Calculated properties

## Mg2 Se4 Te1 Zn3 (R3m), uniaxially strained by -3.6% along [1-100]
r²SCAN results
strain energy: 6.543 meV per atom
applied uniaxial stress (σ > 0 for tension): -2.230 GPa

## Ga3 Ir1 Rh2 (P4/mmm)
GGA-PBEsol results
ab-plane ρ × λ: 16.14 10⁻¹⁶ Ω m²
c-axis resistivity scaling figure of merit (ρ0λ): 19.29 10⁻¹⁶ Ω m²
isotropic Poisson ratio (VRH): 0.360
vL (polycrystal): 5.028 km s⁻¹
polycrystalline transverse sound velocity: 2.354 km s⁻¹
Debye temperature from elastic constants: 331.1 K

## CaHg (Cmcm), on the lattice of CaZn
MACE-MPA-0 (machine-learned potential) results
remark: without LO-TO splitting
maximum zone-center phonon frequency (no LO-TO splitting): 183 cm-1

## Ag1 Rb1 S4 Y2 (P-6m2)
r²SCAN results
volume: 24.6 Å³/atom